First-principles data

Calculations on BaAg2VSeS3 [P1] with r2SCAN yield an rms displacement u_rms of Ag along [100] at T = 298 K of 0.174 Å, an rms vibrational amplitude of Ag in the b direction at 298 K of 0.174 Å, a root mean square atomic displacement (Ag, ∥ c, 298 K) of 0.219 Å, an rms displacement u_rms of Ba along [100] at T = 298 K of 0.128 Å, an rms vibrational amplitude of Ba in the b direction at 298 K of 0.127 Å and a root mean square atomic displacement (Ba, ∥ c, 298 K) of 0.120 Å.
With r2SCAN, we obtain for BaCu2SiSeS3 [P1] an rms displacement u_rms of Si along [100] at T = 298 K of 0.094 Å, an rms vibrational amplitude of Si in the b direction at 298 K of 0.092 Å, a root mean square atomic displacement (Si, ∥ c, 298 K) of 0.110 Å, an rms displacement u_rms of Se along [100] at T = 298 K of 0.120 Å, an rms vibrational amplitude of Se in the b direction at 298 K of 0.118 Å and a root mean square atomic displacement (Se, ∥ c, 298 K) of 0.128 Å.
With r2SCAN+rVV10, we obtain for AgGaTeSe [I2_12_12_1] an rms displacement u_rms of Ag along [100] at T = 298 K of 0.205 Å, an rms vibrational amplitude of Ag in the b direction at 298 K of 0.174 Å, a root mean square atomic displacement (Ag, ∥ c, 298 K) of 0.184 Å, an rms displacement u_rms of Ga along [100] at T = 298 K of 0.123 Å, an rms vibrational amplitude of Ga in the b direction at 298 K of 0.123 Å and a root mean square atomic displacement (Ga, ∥ c, 298 K) of 0.117 Å.
Calculations on calcium bismuth zinc oxide (Ca2BiZnO5) [Cmc2_1] with r2SCAN yield an rms displacement u_rms of Zn along [100] at T = 298 K of 0.079 Å, an rms vibrational amplitude of Zn in the b direction at 298 K of 0.082 Å, a root mean square atomic displacement (Zn, ∥ c, 298 K) of 0.082 Å, an rms displacement u_rms of O along [100] at T = 298 K of 0.090 Å, an rms vibrational amplitude of O in the b direction at 298 K of 0.092 Å and a root mean square atomic displacement (O, ∥ c, 298 K) of 0.096 Å.
Calculations on TeF4 [P2_12_12_1] with r2SCAN+rVV10 yield an rms displacement u_rms of Te along [100] at T = 298 K of 0.122 Å, an rms vibrational amplitude of Te in the b direction at 298 K of 0.110 Å, a root mean square atomic displacement (Te, ∥ c, 298 K) of 0.113 Å, an rms displacement u_rms of F along [100] at T = 298 K of 0.158 Å, an rms vibrational amplitude of F in the b direction at 298 K of 0.157 Å and a root mean square atomic displacement (F, ∥ c, 298 K) of 0.158 Å.
With r2SCAN+rVV10, we obtain for MgHgSe2 [Cm] an rms displacement u_rms of Se along [100] at T = 298 K of 0.121 Å, an rms vibrational amplitude of Se in the b direction at 298 K of 0.112 Å and a root mean square atomic displacement (Se, ∥ c, 298 K) of 0.127 Å.
Calculations on ZnInGaSe3S [P1] with r2SCAN+rVV10 yield an rms displacement u_rms of S along [100] at T = 298 K of 0.106 Å, an rms vibrational amplitude of S in the b direction at 298 K of 0.109 Å and a root mean square atomic displacement (S, ∥ c, 298 K) of 0.102 Å.
With r2SCAN, we obtain for AgAlSeS [Cc] an rms displacement u_rms of Ag along [100] at T = 298 K of 0.165 Å, an rms vibrational amplitude of Ag in the b direction at 298 K of 0.165 Å, a root mean square atomic displacement (Ag, ∥ c, 298 K) of 0.174 Å, an rms displacement u_rms of Al along [100] at T = 298 K of 0.105 Å, an rms vibrational amplitude of Al in the b direction at 298 K of 0.105 Å and a root mean square atomic displacement (Al, ∥ c, 298 K) of 0.102 Å.
With r2SCAN+rVV10, we obtain for HgBeTe2 [Cm] an rms displacement u_rms of Te along [100] at T = 298 K of 0.113 Å, an rms vibrational amplitude of Te in the b direction at 298 K of 0.118 Å and a root mean square atomic displacement (Te, ∥ c, 298 K) of 0.109 Å.
Calculations on bismuth manganese indium sulfide (BiMnIn2S6) [P2_1/m] with r2SCAN+rVV10 yield an rms displacement u_rms of In along [100] at T = 298 K of 0.120 Å, an rms vibrational amplitude of In in the b direction at 298 K of 0.098 Å, a root mean square atomic displacement (In, ∥ c, 298 K) of 0.111 Å, an rms displacement u_rms of S along [100] at T = 298 K of 0.124 Å, an rms vibrational amplitude of S in the b direction at 298 K of 0.106 Å and a root mean square atomic displacement (S, ∥ c, 298 K) of 0.112 Å.
With r2SCAN, we obtain for AgZn2MnSe4 [I-42m] a root mean square atomic displacement (Ag, ∥ c, 298 K) of 0.138 Å, a root-mean-square displacement of silver perpendicular to the c axis at 298 K of 0.177 Å, a root mean square atomic displacement (Zn, ∥ c, 298 K) of 0.134 Å, a root-mean-square displacement of zinc perpendicular to the c axis at 298 K of 0.139 Å, a root mean square atomic displacement (Mn, ∥ c, 298 K) of 0.109 Å and a root-mean-square displacement of manganese perpendicular to the c axis at 298 K of 0.139 Å.
Calculations on AgAlGeS4 [I-4] with r2SCAN yield a root mean square atomic displacement (S, ∥ c, 298 K) of 0.120 Å and a root-mean-square displacement of sulfur perpendicular to the c axis at 298 K of 0.107 Å.
Calculations on Ag2CdSnSe2S2 [Fmm2] with r2SCAN+rVV10 yield an rms displacement u_rms of Sn along [100] at T = 298 K of 0.120 Å, an rms vibrational amplitude of Sn in the b direction at 298 K of 0.123 Å, a root mean square atomic displacement (Sn, ∥ c, 298 K) of 0.121 Å, an rms displacement u_rms of Se along [100] at T = 298 K of 0.208 Å, an rms vibrational amplitude of Se in the b direction at 298 K of 0.131 Å and a root mean square atomic displacement (Se, ∥ c, 298 K) of 0.141 Å.
With r2SCAN, we obtain for ZnInON [Pmc2_1] an rms displacement u_rms of Zn along [100] at T = 298 K of 0.093 Å, an rms vibrational amplitude of Zn in the b direction at 298 K of 0.084 Å, a root mean square atomic displacement (Zn, ∥ c, 298 K) of 0.083 Å, an rms displacement u_rms of In along [100] at T = 298 K of 0.074 Å and an rms vibrational amplitude of In in the b direction at 298 K of 0.081 Å.
With r2SCAN+rVV10, we obtain for Cu2HgGeTe3S [Cm] an rms displacement u_rms of S along [100] at T = 298 K of 0.106 Å, an rms vibrational amplitude of S in the b direction at 298 K of 0.109 Å and a root mean square atomic displacement (S, ∥ c, 298 K) of 0.101 Å.
With r2SCAN+rVV10, we obtain for yttrium indium selenide (YInSe3) [R3m] a root mean square atomic displacement (Y, ∥ c, 298 K) of 0.118 Å, a root-mean-square displacement of yttrium perpendicular to the c axis at 298 K of 0.091 Å, a root mean square atomic displacement (In, ∥ c, 298 K) of 0.115 Å, a root-mean-square displacement of indium perpendicular to the c axis at 298 K of 0.113 Å, a root mean square atomic displacement (Se, ∥ c, 298 K) of 0.111 Å and a root-mean-square displacement of selenium perpendicular to the c axis at 298 K of 0.105 Å.
Calculations on cadmium zinc telluride (Cd2ZnTe3) [Cc] with r2SCAN+rVV10 yield an rms displacement u_rms of Te along [100] at T = 298 K of 0.123 Å, an rms vibrational amplitude of Te in the b direction at 298 K of 0.122 Å and a root mean square atomic displacement (Te, ∥ c, 298 K) of 0.124 Å.
Calculations on lanthanum bismuth oxide (La4Bi2O9) [P1] with r2SCAN yield an rms displacement u_rms of O along [100] at T = 298 K of 0.122 Å, an rms vibrational amplitude of O in the b direction at 298 K of 0.118 Å and a root mean square atomic displacement (O, ∥ c, 298 K) of 0.115 Å.
With r2SCAN, we obtain for CuGaTeS [I212121] an rms displacement u_rms of Cu along [100] at T = 298 K of 0.134 Å, an rms vibrational amplitude of Cu in the b direction at 298 K of 0.123 Å, a root mean square atomic displacement (Cu, ∥ c, 298 K) of 0.124 Å, an rms displacement u_rms of Ga along [100] at T = 298 K of 0.100 Å, an rms vibrational amplitude of Ga in the b direction at 298 K of 0.102 Å and a root mean square atomic displacement (Ga, ∥ c, 298 K) of 0.097 Å.
With r2SCAN+rVV10, we obtain for Ag2CdSnSeS3 [Cm] an rms displacement u_rms of S along [100] at T = 298 K of 0.161 Å, an rms vibrational amplitude of S in the b direction at 298 K of 0.146 Å and a root mean square atomic displacement (S, ∥ c, 298 K) of 0.144 Å.
Calculations on Ga2Te2S [Cc] with r2SCAN+rVV10 yield an rms displacement u_rms of S along [100] at T = 298 K of 0.130 Å, an rms vibrational amplitude of S in the b direction at 298 K of 0.120 Å and a root mean square atomic displacement (S, ∥ c, 298 K) of 0.166 Å.
Calculations on MnGaNbO6 [P42nm] with r2SCAN+U yield a root mean square atomic displacement (Mn, ∥ c, 298 K) of 0.050 Å, a root-mean-square displacement of manganese perpendicular to the c axis at 298 K of 0.057 Å, a root mean square atomic displacement (Ga, ∥ c, 298 K) of 0.054 Å, a root-mean-square displacement of gallium perpendicular to the c axis at 298 K of 0.069 Å, a root mean square atomic displacement (Nb, ∥ c, 298 K) of 0.054 Å and a root-mean-square displacement of niobium perpendicular to the c axis at 298 K of 0.066 Å.
With r2SCAN, we obtain for BaPd(SeO3)2 [C2/c] an rms displacement u_rms of Se along [100] at T = 298 K of 0.126 Å, an rms vibrational amplitude of Se in the b direction at 298 K of 0.111 Å, a root mean square atomic displacement (Se, ∥ c, 298 K) of 0.109 Å, an rms displacement u_rms of O along [100] at T = 298 K of 0.168 Å, an rms vibrational amplitude of O in the b direction at 298 K of 0.132 Å and a root mean square atomic displacement (O, ∥ c, 298 K) of 0.125 Å.
Calculations on C2H6N4O4PRb [Fdd2] with r2SCAN+rVV10 yield an rms displacement u_rms of P along [100] at T = 298 K of 0.110 Å, an rms vibrational amplitude of P in the b direction at 298 K of 0.098 Å, a root mean square atomic displacement (P, ∥ c, 298 K) of 0.112 Å, an rms displacement u_rms of O along [100] at T = 298 K of 0.132 Å, an rms vibrational amplitude of O in the b direction at 298 K of 0.121 Å and a root mean square atomic displacement (O, ∥ c, 298 K) of 0.144 Å.